1. SrLa2ZrO6 (R3): r²SCAN quadrupole coupling size (Zr) 13.5 MHz, highest NQR line (Zr) 4.05 MHz
2. BaPd2Al2 (I4/mmm): r²SCAN quadrupole coupling size (Pd) 8.06 MHz, highest NQR line (Pd) 2.42 MHz, field gradient Vzz (Al) -0.80 ×10²¹ V/m², field gradient's asymmetry (Al) 0.00, quadrupole coupling size (Al) 2.83 MHz, highest NQR line (Al) 0.848 MHz
3. La2HfN2Te2 (I4/mmm): r²SCAN quadrupole coupling size (Hf) 5285 MHz, highest NQR line (Hf) 1132 MHz, field gradient Vzz (N) -3.77 ×10²¹ V/m², field gradient's asymmetry (N) 0.47, quadrupole coupling size (N) 1.87 MHz, highest NQR line (N) 1.62 MHz
4. blödite (Na2Mg(SO4)2·4H2O): r²SCAN quadrupole coupling size (Mg) 3.14 MHz, highest NQR line (Mg) 0.929 MHz, field gradient Vzz (S) -1.00 ×10²¹ V/m², field gradient's asymmetry (S) 0.48, quadrupole coupling size (S) 1.67 MHz, highest NQR line (S) 0.867 MHz